Al2 Hf2 Mn1 Mo1 (space group Amm2), under biaxial strain of +2% in the (010) plane, other dimensions fixed by DFT (PBE) -> mean distance to the nearest neighbour 2.734 Å, shortest distance from Mo to its first shell of neighbours 2.536 Å, longest distance from Mo to its first shell of neighbours 3.095 Å
Al2 Ga1 In2 P5 (space group Cm), under biaxial strain of +2.25% in the (100) plane, other dimensions fixed by DFT (PBEsol) -> mean distance to the nearest neighbour 2.429 Å, shortest distance from In to its first shell of neighbours 2.549 Å, longest distance from In to its first shell of neighbours 2.587 Å
HfV2O6 (space group P-3m1) by DFT (PBE) -> mean distance to the nearest neighbour 2.047 Å, lattice constant a 3.465 Å, lattice constant c 8.425 Å, mean distance from the V site to its 8 nearest neighbours 2.085 Å
In2Ga2SSe3, sheet, +4.8% biaxial strain in its plane by r2SCAN meta-GGA -> mean distance to the nearest neighbour 2.567 Å, height between the outermost atoms 4.931 Å, shortest distance from Ga to its first shell of neighbours 2.555 Å, longest distance from Ga to its first shell of neighbours 2.631 Å
Ge2 N4 Si1 (space group Pm), [001], [010] shear strain component = +3.6% by DFT (PBEsol) -> mean distance to the nearest neighbour 1.785 Å, shortest distance from N to its first shell of neighbours 1.737 Å, longest distance from N to its first shell of neighbours 1.874 Å
V2RuFe (space group P4/mmm), +1.6% biaxial strain in the (100) plane, other dimensions held by DFT (PBEsol) -> mean distance to the nearest neighbour 2.526 Å, shortest distance from Fe to its first shell of neighbours 2.502 Å, longest distance from Fe to its first shell of neighbours 2.502 Å
Be1 Cd2 Hg1 Te4 (space group Pm), under biaxial strain of +1.5% in the (010) plane, other dimensions fixed by DFT (PBE) -> mean distance to the nearest neighbour 2.689 Å, shortest distance from Hg to its first shell of neighbours 2.878 Å, longest distance from Hg to its first shell of neighbours 2.906 Å
Mo1 S2 Se2 Sn1, ultrathin sheet by r2SCAN meta-GGA -> mean distance to the nearest neighbour 2.507 Å, height between the outermost atoms 3.170 Å, lattice constant a 3.515 Å, lattice constant b 6.599 Å, mean distance from the Mo site to its 6 nearest neighbours 2.479 Å
Cu3 Mn2 (space group I4/mmm), [100] axis strained by +1%, remaining dimensions unchanged by DFT (PBEsol) -> mean distance to the nearest neighbour 2.520 Å, shortest distance from Mn to its first shell of neighbours 2.525 Å, longest distance from Mn to its first shell of neighbours 3.028 Å
Al1 C2 W3 (space group P6_3/mmc), [11-20], [0001] shear strain component = +1.12% by DFT (PBEsol) -> mean distance to the nearest neighbour 2.223 Å, shortest distance from C to its first shell of neighbours 2.096 Å, longest distance from C to its first shell of neighbours 2.180 Å
NiO (nickel(II) oxide) (space group R-3m), [0001] axis strained by +2.4%, remaining dimensions unchanged by DFT (PBEsol) -> mean distance to the nearest neighbour 2.076 Å, shortest distance from Ni to its first shell of neighbours 2.076 Å, longest distance from Ni to its first shell of neighbours 2.076 Å
Al3 B2 N6 Y1 (space group P3m1), same cell size and shape as InAl3B2N6 by DFT (PBE) -> mean distance to the nearest neighbour 1.756 Å, mean distance from the Y site to its 4 nearest neighbours 2.130 Å
In8 N5 P3 (space group P3m1), under biaxial strain of +3% in the (0001) plane, other dimensions fixed by DFT (PBE) -> mean distance to the nearest neighbour 2.307 Å, shortest distance from In to its first shell of neighbours 2.196 Å, longest distance from In to its first shell of neighbours 2.595 Å
C15 CaNi2, under biaxial strain of +2.4% in the (001) plane, other dimensions fixed by DFT (PBE) -> mean distance to the nearest neighbour 2.717 Å, shortest distance from Ni to its first shell of neighbours 2.577 Å, longest distance from Ni to its first shell of neighbours 2.607 Å
Fe12 Pd1 Pt3 (space group I4/mmm), [001] axis strained by +2%, remaining dimensions unchanged by DFT (PBEsol) -> mean distance to the nearest neighbour 2.589 Å, shortest distance from Fe to its first shell of neighbours 2.588 Å, longest distance from Fe to its first shell of neighbours 2.631 Å
Bi2 Cu1 La1 Se5 (space group P3m1), same cell size and shape as CuBi2InSe5 by PBE+D3(BJ) -> mean distance to the nearest neighbour 2.774 Å, mean distance from the La site to its 6 nearest neighbours 2.937 Å
Cd1 Se1 Sn1 Te1, ultrathin sheet by DFT (PBE) -> mean distance to the nearest neighbour 2.724 Å, height between the outermost atoms 2.992 Å, lattice constant a 4.442 Å, lattice constant b 4.868 Å, mean distance from the Cd site to its 3 nearest neighbours 2.700 Å
Pb2 Pt1 (space group P-3m1), same cell size and shape as PtSb2 by PBE+D3(BJ) -> mean distance to the nearest neighbour 2.722 Å, mean distance from the Pb site to its 3 nearest neighbours 2.722 Å
Ca4PdO6 (space group R-3c), -3.6% biaxial strain in the (0001) plane, other dimensions held by r2SCAN meta-GGA -> mean distance to the nearest neighbour 2.131 Å, shortest distance from Pd to its first shell of neighbours 1.999 Å, longest distance from Pd to its first shell of neighbours 1.999 Å
Al2 Co1 Ir1 (space group P4/mmm), [100] axis strained by +2.4%, remaining dimensions unchanged by DFT (PBEsol) -> mean distance to the nearest neighbour 2.520 Å, shortest distance from Al to its first shell of neighbours 2.496 Å, longest distance from Al to its first shell of neighbours 3.066 Å
Ni1 Sb2 Te4, ultrathin sheet, biaxial strain ε_∥ = +3% by DFT (PBE) -> mean distance to the nearest neighbour 2.894 Å, height between the outermost atoms 10.16 Å, shortest distance from Sb to its first shell of neighbours 2.995 Å, longest distance from Sb to its first shell of neighbours 3.217 Å
Al1 Ga2 N3 (space group P3m1), under biaxial strain of +1.6% in the (10-10) plane, other dimensions fixed by DFT (PBEsol) -> mean distance to the nearest neighbour 1.938 Å, shortest distance from N to its first shell of neighbours 1.921 Å, longest distance from N to its first shell of neighbours 1.987 Å
Ag1 Cu1 F4 (space group P2_1/c), [001], [010] shear strain component = +3.6% by PBE+D3(BJ) -> mean distance to the nearest neighbour 1.915 Å, shortest distance from F to its first shell of neighbours 1.860 Å
Co1 Ni1 Se2 (space group P-3m1), under biaxial strain of +2% in the (0001) plane, other dimensions fixed by DFT (PBEsol) -> mean distance to the nearest neighbour 2.462 Å, shortest distance from Co to its first shell of neighbours 2.444 Å, longest distance from Co to its first shell of neighbours 2.542 Å